crystal & space group & system & method & result & experimental value \\
\hline
tetragonal BaO2 & I4/mmm & ε_[110] = -1.5%, uniaxial & DFT-r2SCAN & lowest optical phonon at the zone centre (negative if imaginary) 160.6 cm⁻¹ & - \\
SbS2 & C2/m & (001) biaxial strain, ε = +1% & r²SCAN+D3(BJ) & lowest optical phonon at the zone centre (negative if imaginary) 21.15 cm⁻¹ & - \\
SnBi2Se2Te2 & R3m & -0.8% biaxial strain in the (0001) plane & GFN1-xTB (tight binding) & lowest optical phonon at the zone centre (negative if imaginary) 31.00 cm⁻¹ & - \\
CdGe2O5 & C2/c & - & DFT-r2SCAN & lowest optical phonon at the zone centre (negative if imaginary) 36.09 cm⁻¹; mean electronic relative permittivity 3.868; long-wavelength refractive index (mean over directions) 1.967 & - \\
chalcopyrite CuGaSe2 & I-42d & ε_[100] = -1.6%, uniaxial & DFT-r2SCAN & lowest optical phonon at the zone centre (negative if imaginary) 65.29 cm⁻¹ & - \\
In3Ga2P2Sb3 & C2 & (010) biaxial strain, ε = +1.6% & MACE-MPA-0 (machine-learned potential) & lowest optical phonon at the zone centre (negative if imaginary) 59.84 cm⁻¹ & - \\
La6MoO12 & R-3 & at 8 GPa & DFT-r2SCAN & lowest optical phonon at the zone centre (negative if imaginary) 89.77 cm⁻¹; mean electronic relative permittivity 4.673; long-wavelength refractive index (mean over directions) 2.162; birefringence (extraordinary less ordinary index) -0.072 & - \\
Cu3N & Pm-3m & +2.4% biaxial strain in the (110) plane, other dimensions held & MACE-MPA-0 (machine-learned potential) & lowest optical phonon at the zone centre (negative if imaginary) 88.52 cm⁻¹ & - \\
W2MoGeC4 & P3m1 & (11-20) biaxial strain, ε = +1% & DFT-r2SCAN & lowest optical phonon at the zone centre (negative if imaginary) 57.95 cm⁻¹ & - \\
Nb2AuB2 & Cmmm & - & DFT-PBEsol & lowest optical phonon at the zone centre (negative if imaginary) 104.2 cm⁻¹ & - \\
ordered Sn0.5Si0.125Ge0.375 & Pmm2 & [001]–[100] shear strain: +4.5% & DFT-PBEsol & lowest optical phonon at the zone centre (negative if imaginary) 29.46 cm⁻¹ & - \\
GaAl4As3Sb2 & R3m & - & DFT-r2SCAN & lowest optical phonon at the zone centre (negative if imaginary) 40.96 cm⁻¹; mean lattice thermal conductivity at 300 K 33.73 W/(m K); lattice thermal conductivity across the c axis at 300 K 40.73 W/(m K); mean lattice thermal conductivity at 300 K with a single isotope of each element 34.28 W/(m K) & - \\
CuGa2PSe2 & I-4m2 & - & DFT-r2SCAN & lowest optical phonon at the zone centre (negative if imaginary) 64.66 cm⁻¹; mean lattice thermal conductivity at 300 K 9.741 W/(m K); lattice thermal conductivity across the c axis at 300 K 11.09 W/(m K); mean lattice thermal conductivity at 300 K with a single isotope of each element 9.912 W/(m K) & - \\
PbBrI & R-3m & -1% biaxial strain in the (0001) plane & HSE06+D3 & lowest optical phonon at the zone centre (negative if imaginary) 12.54 cm⁻¹ & - \\
chalcopyrite CdGeP2 & - & (110) biaxial strain, ε = -2% & DFT-r2SCAN & lowest optical phonon at the zone centre (negative if imaginary) 62.10 cm⁻¹ & - \\
kesterite Ag2ZnSnS4 & - & - & r²SCAN+D3(BJ)-ATM & lowest optical phonon at the zone centre (negative if imaginary) 29.77 cm⁻¹ & - \\
In2CS & I-42d & - & DFT-r2SCAN & lowest optical phonon at the zone centre (negative if imaginary) 73.31 cm⁻¹ & - \\
Cd5Hg2S6Se & Imm2 & ε_[100] = +2%, uniaxial & Stillinger-Weber (force field) & lowest optical phonon at the zone centre (negative if imaginary) 40.01 cm⁻¹ & - \\
Ti2Mo2Se5Te3 & P3m1 & +2% biaxial strain in the (0001) plane & r²SCAN+rVV10 & lowest optical phonon at the zone centre (negative if imaginary) 13.55 cm⁻¹ & - \\
AlNbO4 & I4_1md & [001]–[100] shear strain: +2.25% & DFT-r2SCAN & lowest optical phonon at the zone centre (negative if imaginary) 77.21 cm⁻¹ & - \\
B4 MgSe & - & (0001) biaxial strain, ε_∥ = +2%, ε_⊥ = 0 & r²SCAN+D3(BJ)-ATM & lowest optical phonon at the zone centre (negative if imaginary) 63.45 cm⁻¹; mean electronic relative permittivity 4.233; long-wavelength refractive index (mean over directions) 2.058; birefringence (extraordinary less ordinary index) 0.023 & unstrained MgSe (phase not stated): refractive index 2.42 (at 589 nm); unstrained MgSe (rock-salt, Fm-3m): electronic permittivity 5.95 \\
Na2InNbO4 & I-42m & - & DFT-r2SCAN & lowest optical phonon at the zone centre (negative if imaginary) -129.3 cm⁻¹; mean electronic relative permittivity 4.034; long-wavelength refractive index (mean over directions) 2.009; birefringence (extraordinary less ordinary index) -0.057 & - \\
OsSi2 & P4/mmm & - & DFT (LDA) & lowest optical phonon at the zone centre (negative if imaginary) 186.9 cm⁻¹ & - \\
SrCaZr2O6 & Imm2 & - & DFT-HSE06 & lowest optical phonon at the zone centre (negative if imaginary) 32.21 cm⁻¹ & - \\